| formula | space group | theory | result | expt. |
|---|---|---|---|---|
| Sc3Zr5Co4Si8 (scandium zirconium cobalt silicide) | Pm | r2SCAN | crystallographic density Dx 5.44 g cm⁻³; energy relative to competing phases 22 meV atom⁻¹; crystal binding energy relative to isolated atoms 5.69 eV per atom; N(EF) 0.36 per eV per atom | - |
| orthorhombic FeGdO3 | - | PBE | crystallographic density Dx 7.42 g cm⁻³; energy relative to competing phases 3 meV atom⁻¹; crystal binding energy relative to isolated atoms 5.97 eV per atom | density 7.531 g/cm³ (single crystal, X-ray density, X-ray diffraction) |
| F13KSb4 | I4/m | r2SCAN+rVV10 | crystallographic density Dx 4.70 g cm⁻³; energy relative to competing phases 63 meV atom⁻¹; crystal binding energy relative to isolated atoms 3.87 eV per atom | F13KSb4 (I-4): density 4.32 g/cm³ (measured density) |
| RbNi(CN)2Br | I4/mmm | r2SCAN | crystallographic density Dx 3.19 g cm⁻³; energy relative to competing phases 178 meV atom⁻¹; crystal binding energy relative to isolated atoms 4.90 eV per atom | - |
| F5SbTl2 | Cmcm | PBE | crystallographic density Dx 5.99 g cm⁻³; energy relative to competing phases -24 meV atom⁻¹; crystal binding energy relative to isolated atoms 3.65 eV per atom | - |
| YCo2RhSi2 (yttrium cobalt rhodium silicide) | Imma | r2SCAN | crystallographic density Dx 7.19 g cm⁻³; energy relative to competing phases 19 meV atom⁻¹; crystal binding energy relative to isolated atoms 5.52 eV per atom; N(EF) 0.20 per eV per atom | - |
| Cl3Li11P2S9 | P1 | r2SCAN+rVV10 | crystallographic density Dx 1.88 g cm⁻³; energy relative to competing phases 34 meV atom⁻¹; crystal binding energy relative to isolated atoms 3.61 eV per atom | - |
| Ta7NbS2 (tantalum niobium sulfide) | P4/nmm | r2SCAN+rVV10 | crystallographic density Dx 13.61 g cm⁻³; energy relative to competing phases 18 meV atom⁻¹; crystal binding energy relative to isolated atoms 7.58 eV per atom; N(EF) 0.63 per eV per atom | - |
| Y2S3 (yttrium sulfide) | Pnma | r2SCAN | crystallographic density Dx 4.20 g cm⁻³; energy relative to competing phases 17 meV atom⁻¹; crystal binding energy relative to isolated atoms 5.81 eV per atom | Y2S3 (P21/m): density 3.82 g/cm³, cohesive energy 5.91 eV per atom (heats of formation) |
| AsGeNaO5 | C2/c | r2SCAN | crystallographic density Dx 4.70 g cm⁻³; energy relative to competing phases -6 meV atom⁻¹; crystal binding energy relative to isolated atoms 4.46 eV per atom | - |
| vacancy-ordered double perovskite Br6Cs2Ti | - | PBE | crystallographic density Dx 3.87 g cm⁻³; energy relative to competing phases -51 meV atom⁻¹; crystal binding energy relative to isolated atoms 3.21 eV per atom | - |
| Rb2Pt3O8 | C2/m | r2SCAN+rVV10 | crystallographic density Dx 7.12 g cm⁻³; energy relative to competing phases 1 meV atom⁻¹; crystal binding energy relative to isolated atoms 4.21 eV per atom; N(EF) 0.08 per eV per atom | - |